SrHg2Ga2 (I4/mmm) / PBEsol / density: 8.91 g/cm³ / states at Fermi level: 0.40 per eV per atom
tetragonal calcium lanthanum sulfide (CaLa2S4) (No. 122) / r2SCAN / density: 4.49 g/cm³ / energy above competing phases: 14 meV/atom / cohesive energy: 5.60 eV/atom [lab value: CaLa2S4 (Th3P4 type, I-43d): density = 4.52 g/cm³ (X-ray)]
trigonal Al5Si5C4N6 (No. 156) / r2SCAN / density: 3.29 g/cm³ / energy above competing phases: 95 meV/atom / cohesive energy: 5.98 eV/atom / states at Fermi level: 0.06 per eV per atom
trigonal Li4H3 (No. 164) / r2SCAN+rVV10 / density: 0.76 g/cm³ / energy above competing phases: 59 meV/atom / cohesive energy: 2.28 eV/atom / states at Fermi level: 0.06 per eV per atom
Cs10Zr5AsF27 (Cm) / r2SCAN / density: 4.34 g/cm³ / energy above competing phases: 30 meV/atom / cohesive energy: 4.94 eV/atom
cubic TlNiNb (No. 216) / r2SCAN / density: 10.93 g/cm³ / energy above competing phases: 233 meV/atom / cohesive energy: 4.30 eV/atom
ZnIBr (Pmmn) / r2SCAN+D4 / density: 4.63 g/cm³ / energy above competing phases: 15 meV/atom
orthorhombic TlRbCl (No. 51) / r2SCAN+rVV10 / density: 5.79 g/cm³ / cohesive energy: 2.92 eV/atom / states at Fermi level: 0.184 per eV per atom
rhombohedral AlLi2B2 (No. 166) / PBE / density: 1.67 g/cm³ / energy above competing phases: 111 meV/atom / cohesive energy: 3.94 eV/atom / states at Fermi level: 0.26 per eV per atom
RbC4H (R-3m) / r2SCAN+rVV10 / density: 2.26 g/cm³ / energy above competing phases: 70 meV/atom / cohesive energy: 5.71 eV/atom / states at Fermi level: 0.16 per eV per atom
rhombohedral ordered NaBr0.4Cl0.6 (No. 166) / r2SCAN / density: 2.67 g/cm³ / energy above competing phases: 6 meV/atom / cohesive energy: 3.17 eV/atom
tetragonal Al2Ga (No. 139) / r2SCAN / density: 4.21 g/cm³ / energy above competing phases: 65 meV/atom / cohesive energy: 3.28 eV/atom / states at Fermi level: 0.35 per eV per atom
Ga2SeS (P3m1) / r2SCAN+D4 / density: 4.49 g/cm³ / energy above competing phases: 17 meV/atom
YB6 (Pm-3m) / r2SCAN / density: 3.73 g/cm³ / energy above competing phases: 15 meV/atom / cohesive energy: 6.34 eV/atom / states at Fermi level: 0.11 per eV per atom [lab value: density = 3.64 g/cm³ (CaB6 type, prepared by boron carbide method)]
tetragonal BeCuP (No. 129) / r2SCAN / density: 4.68 g/cm³ / energy above competing phases: 181 meV/atom / cohesive energy: 3.75 eV/atom / states at Fermi level: 0.11 per eV per atom
orthorhombic PaLaN2Se (No. 38) / r2SCAN / density: 7.67 g/cm³ / energy above competing phases: -27 meV/atom / cohesive energy: 6.57 eV/atom
rhombohedral Cu2Th2Se (No. 166) / r2SCAN / density: 9.75 g/cm³ / cohesive energy: 5.24 eV/atom / states at Fermi level: 0.809 per eV per atom
Heusler AlCuAu2 / r2SCAN / density: 13.31 g/cm³ / energy above competing phases: -19 meV/atom / cohesive energy: 3.84 eV/atom / states at Fermi level: 0.25 per eV per atom
monoclinic AlGaSrO4 (No. 4) / r2SCAN / density: 4.17 g/cm³ / energy above competing phases: 8 meV/atom / cohesive energy: 5.68 eV/atom
tetragonal Zn2SrGe2 (No. 139) / r2SCAN+rVV10 / density: 6.05 g/cm³ / energy above competing phases: -19 meV/atom / cohesive energy: 3.12 eV/atom / states at Fermi level: 0.16 per eV per atom
tetragonal tungsten phosphide (WP) (No. 109) / PBEsol / density: 12.49 g/cm³ / states at Fermi level: 0.55 per eV per atom [lab value: WP (Pnma): density = 12.4 g/cm³]
tetragonal BaGeSiF (No. 129) / r2SCAN+rVV10 / density: 4.99 g/cm³ / energy above competing phases: 105 meV/atom / cohesive energy: 4.72 eV/atom / states at Fermi level: 0.16 per eV per atom
LiSi6S (R-3m) / r2SCAN+rVV10 / density: 2.23 g/cm³ / energy above competing phases: 37 meV/atom / cohesive energy: 4.54 eV/atom
rhombohedral Th3Y3H8F13 (No. 160) / r2SCAN / density: 5.12 g/cm³ / cohesive energy: 5.12 eV/atom